Calculated properties

At the PBE0-D3(BJ)//ωB97X-D3(BJ) level, the gas-phase dissociative electron attachment e⁻ + SeH(tBu) → Se(tBu) + H⁻ (remark: not checked against measurements) shows a 0 K thermochemical threshold energy of 2.56 eV.

At the HISS level, a Si vacancy near the interface of SiO2 on the polar faces of 4H-SiC (6.4 Å into the 4H-SiC from interface 2, the C face, (000-1), of 4H-SiC against SiO2, at a site bonded to 4 C, Fermi level at the VBM of 4H-SiC, against Si) (remark: one site in one model; the defect moves or rebonds away from this site; a broken-symmetry spin state; not checked against measurements) shows a formation energy for a defect charge of 0 of 7.99 eV.

At the a collision-limit estimate on r²SCAN-D4//PBE0-D3(BJ) level, the gas-phase reaction In(acnac)3 → In(acnac)2 + acnac (acnac: 4-methylamino-3-penten-2-onato) (remark: not checked against measurements) shows an upper-limit estimate of log10(k∞ / s⁻¹) at T = 200 °C of -15.8, an upper-limit estimate of log10(k∞ / s⁻¹) at T = 300 °C of -9.2 and an upper-limit estimate of log10(k∞ / s⁻¹) at T = 400 °C of -4.7.

At the r²SCAN level, Zn on a lattice site in diamond cubic Si (total magnetic moment 1 μB for q = -1 and 0 μB for q = -2) (remark: this level is far from its measurements; such values missed their lab check) shows a full width at half maximum of the emission band at 0 K for electron capture at charge -1 of 0.10 eV.

At the PBEsol ΔSCF on r²SCAN+rVV10 geometries level, a C atom (in C4H10N; bonded to 3 H and C, and to Ti of the surface) of reacted Ta(NtBu)(NEt2)3 (split into C12H29N3Ta (on Si and Ti) and C4H10N (on Si and Ti)) on clean (001) face of TiSi2 in the C54 structure (θ = 0.64 nm⁻²) (remark: not checked against measurements; the thin slab distorts; the surface is metastable, as it has a lower form; other products may be lower) shows a core-level C 1s binding-energy shift (relative to C bonded to 3 H and C in gaseous Ta(NtBu)(NEt2)3, 1.53 Å from its heavy neighbour, after adding the adsorbate-free surface's work function) of -1.15 eV.

At the PBEsol ΔSCF on r²SCAN+rVV10 geometries level, a surface Ru atom (bonded to 9 Ru, and to 2 C of the adsorbate; 1.1 Å below the adsorbate-free surface's top heavy atom) beside intact adsorbed thiophene on Ru(0001) surface with a 1/4 ML p(2×2) oxygen adlayer in hcp hollow sites (θ = 0.99 nm⁻²) (remark: its lab check passed, but had no case like this; partly dissociated, with a bond stretched by over 18%; a bond of the surface opens) shows a Ru 3d5/2 binding energy (referenced to the Fermi level, calibrated to one measured line) of 279.89 eV and a Ru 3d5/2 chemical shift referenced to the substrate's own Ru 3d5/2 line of -0.10 eV.

At the rev-vdW-DF2 level, SiHI(ads) → SiI(ads) + H(ads) on TiSi(210) (Si termination, b < c < a setting) (remark: this method missed its lab check) shows an energy barrier for the surface reaction from the adsorbed initial state of 0.44 eV.

At the r²SCAN+rVV10 level, a free-standing (101) slab of polar orthorhombic (Pca21) HfO2 with 8 cation layers (polar axis along c, 1 × (O → 2 Cl) per face per 36 Å² cell, face polarity as cut) (remark: not checked against measurements; the film left that phase as it relaxed, and what it became depends on the search) shows a cation layer 7–8 spacing (numbering from the +P face) of 1.511 angstrom.

According to r²SCAN-D4//ωB97X-D3(BJ), gaseous ZnMe2(SMe2) (name: (dimethyl sulfide)dimethylzinc) (remark: not checked against measurements; the ion is at best metastable; a dipole-bound anion wouldn't show in this basis) has an adiabatic electron affinity (anion is a weakly bound complex of fragments) of 0.20 eV.

At the GGA-PBEsol level, P21/c Hf0.5Zr0.5O2 co-doped with 6.25% La and 6.25% Sc on the cation sublattice, charge-compensated by vacancies on 3.12% of O sites (σ = 0, single SQS configuration, Hf14Zr14La2Sc2O62) (remark: not checked against measurements) shows a computed band gap (counting any defect levels) of 3.86 eV.

According to optB88-vdW on rev-vdW-DF2 geometries, an ordered monolayer of the thiol C10H5F17S (R-SH → RS* + ½ H2, R = 1H,1H,2H,2H-perfluorodecyl) on clean Au(111) (areal density 3.43 nm⁻², 1-molecule supercell) (remark: not checked against measurements; without the metal adatoms that real thiolates bind; without the herringbone reconstruction) has an energy of reaction per attached molecule starting from the unfunctionalised substrate and the gas (negative if downhill) of -1.68 eV.

At the r²SCAN+rVV10 level, the band of the O-H stretch of hydrogen-bonded OH bonded to Si (the 2nd highest in wavenumber of 3 such; one mode per cell) at the reacting site before the step O-H* + O-Hf(C5H5)(NMe2)2* → (O)2Hf(C5H5)(NMe2)* + HNMe2 (earlier: HfCp(NMe2)3 binds at O-H and loses NMe2 as HNMe2) on OH-terminated amorphous SiO2 (4.1 OH nm⁻²) (in-plane cell area of 1.5 nm²) (remark: one small patch, and a learned potential made the glass) shows a mean bond distance of the stretching bonds of 0.979 angstrom, a Cartesian interatomic force constant along the bond of 40.7 eV/Å² and a HB length (H...O) of 1.68 angstrom.

According to CCSD(T)//ωB97X-D3(BJ), POI → PO + I (gas phase) (remark: not checked against measurements) has a bond dissociation energy at 0 K of 2.25 eV.

According to LC-ωPBE-D3(BJ)/SMD//B3LYP-D4, neutral hydrolysis of the Si–C bond of the SiC or SiCO model cluster Si(OH)3-CH2SiH3 in water (in neat water with 2 additional explicit waters, direct route without adduct formation) (remark: this method missed its lab check) has a Gibbs free energy of the reactant complex relative to the separated reactants at 25 °C of 17.3 kJ/mol, a Gibbs energy of the transition state relative to the separated reactants (Si-O forms, Si-C breaks and H transfer, 25 °C) of 201.8 kJ/mol and a ΔGPC relative to isolated reactants (T = 25 °C) of -63.2 kJ/mol.

According to HSE, Pca2₁ ZrO2 with 9.38% Mn on cation sites, compensated by vacancies on 4.69% of O sites (σ = 0, single SQS configuration, Zr29Mn3O61) (remark: not checked against measurements; a more distorted form of the stress-free polar phase is lower) has a computed band gap (counting any defect levels) of 3.64 eV.

According to r²SCAN, an O atom (bonded to 1 In and 3 Zn; 2.75 Å from the defect) at an O vacancy holding two H (charge 0; as two H on metals; the missing O was bonded to 4 Zn; nearest metals Zn at 1.9 Å, Zn at 2.0 Å, Zn at 2.1 Å, Zn at 2.1 Å and Zn at 3.7 Å) in amorphous indium gallium zinc oxide with an atomic ratio of In:Ga:Zn = 1:1:4 (remark: such values missed their lab check; a learned potential made the glass; includes a lasting rearrangement of the glass) has a nuclear quadrupole coupling constant C_Q of ¹⁷O of 2.22 MHz and an asymmetry parameter η of the electric field gradient tensor of 0.38.

According to rev-vdW-DF2, O_Si in MoSi2(112) (tetragonal phase, Si termination, depth 2.5 Å) (remark: this method missed its lab check on pure metals; metastable, as a structure with a displaced host atom lies over 1 eV lower) has an O-for-Si substitutional energy with μ(O) = E(H2O, gas) − E(H2, gas) and μ(Si) = E(solid Si) per atom of 2.94 eV and a solute segregation energy (zero at the corresponding site 4.4 Å deep, negative where this site is more stable) of -0.46 eV.

According to PBE0-D3(BJ), gaseous Ir(EtCp)(chd) (chd: 1,3-cyclohexadiene) has a μ of 1.10 D, a HOMO energy level of -5.66 eV, a computed energy gap between the HOMO and LUMO of 5.46 eV, a zero-point energy (ZPE) of 699.5 kJ/mol and a Sm° (T = 298 K) of 473 J/(mol K).

According to r²SCAN, an In atom (bonded to 5 O; 3.78 Å from the defect) at an O vacancy holding one H (charge +1; as H on metal; the missing O was bonded to 3 In and 1 Zn; nearest metals Zn at 1.6 Å, In at 2.1 Å, In at 2.6 Å, Zn at 3.0 Å and In at 3.0 Å) in amorphous indium gallium zinc oxide with an atomic ratio of In:Ga:Zn = 5:1:3 (remark: such values missed their lab check, which had only other elements; a learned potential made the glass) has a C_Q (e²qQ/h) of ¹¹⁵In of -219 MHz and an asymmetry parameter η of the electric field gradient tensor of 0.36.

According to optB88-vdW on rev-vdW-DF2 geometries, an ordered monolayer of the thiol C11H24OS (R-SH → RS* + ½ H2, R = 11-hydroxyundecyl) on clean W(110) (areal density 3.54 nm⁻², 1-molecule supercell) (remark: not checked against measurements) has an energy of reaction per attached molecule starting from the unfunctionalised substrate and the gas (negative if downhill) of -3.69 eV.

At the r²SCAN on HSE06 geometries level, N on O's site next to N on O's site in α-Al2O3 (R-3c) (charge -1, spin 1/2, about C1 symmetry, nucleus: Al with 5 O at 1.87 to 1.98 Å and 1 N at 1.99 Å, 4.58 Å from the atom with the most spin) (remark: the isotropic part lacks core polarization) shows a ²⁷Al Fermi contact coupling A_iso of 53.4 MHz and an axial part b of the aluminum-27 hyperfine interaction (A∥ = A_iso + 2b) of 5.96 MHz.

According to DD-PBE0 on HSE06 geometries, C on N's site in wurtzite AlN (P63mc) (charge +1, spin 1, about C1 symmetry, nucleus: Al with 3 N at 1.86 to 1.89 Å and 1 C at 1.97 Å, 1.97 Å from the atom with the most spin) (remark: the isotropic part lacks core polarization) has a ²⁷Al Fermi contact coupling A_iso of -21.8 MHz and an axial part b of the aluminum-27 hyperfine interaction (A∥ = A_iso + 2b) of 1.13 MHz.

At the rev-vdW-DF2 level, an ordered monolayer of the phosphonic acid C12H27O3P (R-PO(OH)2 → RPO3H* + H*, R = dodecyl, H* on a surface anion) on bare wurtzite ZnO(10-10) (areal density 3.98 nm⁻², 2-molecule supercell) (remark: this kind of calculation missed its lab check; such tilts were far too large; a proton has passed between the heads, so the equation gives their average form) shows an average tilt of the tails away from the perpendicular to the surface of 44 deg.

At the PBEsol on r²SCAN geometries level, interstitial Au in Ti2N (P42/mnm) (remark: not checked against measurements) shows an E_sol(Au) vs. bulk Au of 4.78 eV.

At the r²SCAN+rVV10 level, polar o-HfO2 with 6.25% of the cations replaced by Sr, placed by filling adjacent cation planes normal to its b axis in turn, and 3.12% of the O sites vacant for compensation (uniform P → −P switching, polar ↔ spacer layer conversion, unstressed Hf30Sr2O62 cell) shows a transition-state cell volume normalised by the number of cation sites of 33.79 Å3 and a computed band gap (at the transition state) of 3.94 eV.

At the ωB97M-V//ωB97X-D3(BJ) level, dissociative electron capture by gaseous RuH2(CO)3 to give RuH(CO)3⁻ and atomic hydrogen (remark: not checked against measurements) shows a 0 K thermochemical threshold energy of 0.93 eV.

According to PBE0-D3(BJ)//ωB97X-D3(BJ), the electron-attachment-induced cleavage of vapor-phase CoOCl into neutral CoO and the atomic chlorine anion (remark: not checked against measurements) has a 0 K thermochemical threshold energy of 0.61 eV.

According to RPBE//rev-vdW-DF2, CH3NC(CH3)(O)O* → CH3C(O)O* + CH3N* on Cu(111) has an energy barrier for the surface reaction from the adsorbed initial state of 0.24 eV.

At the optB88-vdW//PBE0-D3(BJ) level, the gas-phase reaction Al(CH3CH(CH2)CH3)3 → AlH(CH3CH(CH2)CH3)2 + CH3C(CH2)CH3 (remark: the same calculation in ωB97M-V missed its lab check on main-group barriers; the saddle lies below the separated products) shows a single-step activation enthalpy at 298 K of 82.9 kJ/mol.

At the HSE06 on r²SCAN geometries level, an O atom (bonded to 1 In, 1 Ga and 1 Zn; 3.73 Å from the defect) at interstitial H (charge -1; as a hydroxyl; nearest metals Zn at 2.5 Å, In at 2.5 Å, In at 2.7 Å, Zn at 2.7 Å and Zn at 2.8 Å) in amorphous InGaZnO4 (cooled at 270 K/ps) (remark: such values missed their lab check; a learned potential made the glass; the structure isn't a minimum in HSE06; it may ionize in a larger cell; metals trap two of the electrons, and in HSE06 such forms are almost never as stable as charge +1; includes a lasting rearrangement of the glass) shows a nuclear quadrupole coupling constant C_Q of ¹⁷O of 4.87 MHz.

At the TASK on r²SCAN geometries level, 3C-SiC (space group F-43m) doped with 1.8×10²¹ cm⁻³ Bi occupying 3.7% of the C sites (without spin-orbit coupling, periodic arrangement of neutral dopant atoms, undoped bulk r2SCAN cell dimensions) (remark: not checked against measurements) shows a Fermi energy above the conduction band edge for jellium doping of the pure host to the same electron density of 0.766 eV.

According to B2GP-PLYP-D3(BJ)//ωB97X-D3(BJ), the formation of the Nb(NH2)4⁺/NH2⁻ ion pair in electron collisions with free Nb(NH2)5 molecules (remark: not checked against measurements) has a 0 K thermochemical threshold energy of 7.75 eV.